Simulation summary

Cr2P [Fm-3m] / LDA+U+SOC / density of states within about 0.4 eV of the Fermi level: 0.598 states/eV per atom / largest spin moment on one atom: 3.146 μB / largest orbital moment on one atom, in size: 0.007 μB
trigonal Hf₂Pt₂S₃Se₅ [#156], +1% uniaxial strain along [1-100] / HSE06+D3 / lattice constant a: 3.684 Å / lattice constant c: 23.29 Å / density: 7.556 g/cm³ / mean distance to the nearest neighbour: 2.516 Å / shortest distance from S to its first shell of neighbours: 2.414 Å / longest distance from S to its first shell of neighbours: 2.536 Å
cubic BiTe [#225] / WC / mean Fermi velocity: 11.89 10⁵ m/s
tetragonal HfGeO₄ [#119], on the lattice of TiGeO4 / r2SCAN meta-GGA / calculated smallest direct gap: 5.160 eV
HfV6P4 [P-6m2], on the lattice of HfCr6P4 / MACE-MPA-0 (machine-learned potential) / elastic constant C44: 159.4 GPa / Poisson's ratio (Hill average): 0.341 / longitudinal speed of sound in a polycrystal: 8.107 km/s / transverse speed of sound in a polycrystal: 3.983 km/s / elastic Debye temperature: 575.2 K
monoclinic TiTaSe₄ [#12] / r2SCAN+rVV10 / density of states within about 0.2 eV of the Fermi level: 0.421 states/eV per atom
CaScAl4 [Pmma] / DFT (PBEsol) / formation energy: -0.39 eV per atom
tetragonal U₃Si / DFT (PBEsol) / density of states within about 0.4 eV of the Fermi level: 2.132 states/eV per atom
triclinic Ga₂Te₂ClBr [#1], Cm order / DFT-LDA / calculated band gap: 1.06 eV
tetragonal CaCuBi [#129] / DFT (PBEsol) / elastic constant C33: 81.75 GPa / elastic constant C44: 19.64 GPa / Poisson's ratio (Hill average): 0.293 / longitudinal speed of sound in a polycrystal: 3.345 km/s / transverse speed of sound in a polycrystal: 1.809 km/s / elastic Debye temperature: 209.5 K
Ni2AgPb [P4/mmm] / WC (remark: doubtful: it includes the strain energy of another functional's geometry) / energy relative to the I4/mmm structure: 31.11 meV/atom
monoclinic SrPb₅Te₆ [#12] / HSE06 hybrid DFT / calculated band gap: 1.57 eV
tetragonal CoCuAuNi₂ [#99], +1.6% biaxial strain in the (001) plane, other dimensions held / DFT-LDA / net magnetic moment: 0.50 μB per atom
ZrTaAu8 [P4/m] / MGGAC / density of states within about 0.2 eV of the Fermi level: 0.578 states/eV per atom
monoclinic InGa₃Al₄N₂As₆ [#8] / r2SCAN meta-GGA / hole mass (harmonic mean over directions): 0.236 m_e
o-HfO₂ [#29] / DFT (PBEsol) / hole mass (harmonic mean over directions): 1.919 m_e
trigonal SnB₂O₃F₂ [#157] / EV93 / mean electronic relative permittivity: 3.223 / long-wavelength refractive index (mean over directions): 1.795 / birefringence (extraordinary less ordinary index): -0.037
rhombohedral Pt₂AuSn₄ [#166], +2% biaxial strain in the (0001) plane / PET-OMat-S (machine-learned potential) / volume: 23.4 Å³ per atom
Hg2SiTe4 [C2] / DFT (PBEsol) / volume: 31.4 Å³ per atom
orthorhombic TiNi₃ [#59] / DFT (PBEsol) / elastic Debye temperature: 485.8 K
trigonal NbPtSe₂Te₂ [#164] / PBEsol+DMFT / largest lasting moment of a d shell in the paramagnet: 0.234 μB / largest instantaneous moment of a d shell: 1.776 μB / mass enhancement of the quasiparticles: 1.149
rhombohedral Mo₅Al₂ [#166] / SevenNet-0 (machine-learned potential) / volume: 15.6 Å³ per atom
SrNiMnGe2 [I-4m2], -1.5% biaxial strain in the (110) plane / GAM / net magnetic moment: 0.70 μB per atom
cubic Nb₃Ru [#223] / SG4 / density of states within about 0.2 eV of the Fermi level: 0.716 states/eV per atom